DFT results

Compound  Space group  System  Method  Remark  Result
AuPdSc2  P4/mmm  neutral scandium antisite on the gold site, 32 atoms per supercell, pure elements as reference  SOGGA11  doubtful: it includes the strain energy of another functional's geometry  formation energy E_f 2.11 eV
Ca3Ni4Si4  I-43m  neutral Si vacancy, 33-atom cell  HISS  -  density of electronic states g(E) within roughly 0.4 eV on either side of the Fermi level 0.357 states/eV per atom
Zn3Hg2Cd3S8  P3m1  neutral cadmium antisite on the zinc site (site 3 of 3), 48 atoms per supercell, pure elements as reference  r2SCAN  -  formation energy E_f 0.13 eV
RuTiSrBaO6  F-43m  -  r2SCAN  -  volume per atom 12.4 Å³ per atom
AgPd4Sr  F-43m  -  HSEsol  -  density of electronic states g(E) within roughly 0.4 eV on either side of the Fermi level 0.459 states/eV per atom
NaAlSe2  C2/c  (010) surface, 4.4 Å film  HSEsol  -  electron affinity χ 2.52 eV
Au2Sn3  P63/mmc  (0001) surface, 19.7 Å film  r2SCAN+rVV10  doubtful: it includes the strain energy of another functional's geometry  surface energy per unit area 0.71 J/m²
Sn2Au2Sr  P4/nmm  (100)-oriented surface, 9.3 Å thick film  r2SCAN  -  mean distance to the closest neighbouring atom 2.861 Å; slab thickness between the outermost nuclei 7.988 Å; minimum distance between any two atoms 2.718 Å
TaAgO3  P4/mbm  (100)-oriented surface, 8.3 Å thick film  HSE06  -  ionization potential (IP) 7.05 eV
Nb2TiHfGe2  I4mm  (100)-oriented surface, 7.6 Å thick film  r2SCAN  -  mean distance to the closest neighbouring atom 2.680 Å; slab thickness between the outermost nuclei 6.071 Å; minimum distance between any two atoms 2.583 Å
Cd3S2Te  P63mc  -  PBEsol  -  calculated gap between the highest occupied and lowest unoccupied levels 0.000 eV
In2AlGaS3Se  -  sheet  PBEsol+D3  doubtful  harmonic average of the effective mass of holes over crystal directions 3.556 m₀
CuNb2Ti  P4mm  molybdenum-on-titanium substitution, 1 in every 8 substituted  BEEF-vdW  doubtful: it includes the strain energy of another functional's geometry  substitution energy E_sub 0.32 eV
Au6NiPd  I4/mmm  -  HSE06  -  calculated band gap E_g 0.00 eV
Cu2Ba3Cs2Sb2S10  P-1  -  r2SCAN  -  lattice constant a 7.476 Å; unit-cell edge length b 8.965 Å; lattice constant c 9.419 Å
Al6FeY2  Fm-3m  -  HSE06  -  calculated band gap E_g 0.00 eV
V4Ta3HfC8  Pm  molybdenum-on-vanadium substitution (site 2 of 4), 1 in every 8 substituted  HSE06  -  density of electronic states g(E) within roughly 0.4 eV on either side of the Fermi level 0.313 states/eV per atom
RuCoZr2Hf2Si4  Cm  -  r2SCAN  -  volume per atom 16.2 Å³ per atom
In5Co  I4/mcm  (100)-oriented surface, 3.5 Å thick film  PBEsol  -  surface energy per unit area 0.75 J/m²
Ba2YCu4O8  Cmmm  Co substituting for Cu (site 1 of 2), 25% Co  HSE06  doubtful: the cells may be in different spin or electronic states, so their differences needn't come from the stated change  density of electronic states g(E) within roughly 0.4 eV on either side of the Fermi level 0.066 states/eV per atom
ordered Mg0.5Zn0.5Sc  P4mm  (110)-oriented surface, 4.4 Å thick film  r2SCAN  -  mean distance to the closest neighbouring atom 2.805 Å; slab thickness between the outermost nuclei 2.291 Å; minimum distance between any two atoms 2.727 Å
PtZrHfSe6  Cm  -  vdW-DF-C09  doubtful: it includes the strain energy of another functional's geometry  enthalpy of formation -1.01 eV atom⁻¹
CoIr  P-3m1  -  PET-OMat-S (machine-learned potential)  -  enthalpy of formation 0.05 eV atom⁻¹
Mn3Se4Te2  P3m1  -  LDA  -  density of electronic states g(E) within roughly 0.4 eV on either side of the Fermi level 0.739 states/eV per atom; spin polarization ratio near the Fermi energy -20.74 %; largest on-site spin moment 3.002 Bohr magnetons